DFT results

formula & symmetry & case & functional & remark & total magnetic moment per atom [μ_B/atom] \\
\hline
Ni4MnAl3 & #229 & - & GGA-PBEsol & not the ground state & 0.5 \\
lithium iron arsenide & #129 & - & revPBE & - & 0.1 \\
rutile vanadium dioxide(100) slab & #136 & 9.2 Å thin film & r²SCAN & - & 0.3 \\
Mn2Fe3(010) slab & #69 & 7.8 Å thin film & GGA-PBEsol & - & 1.8 \\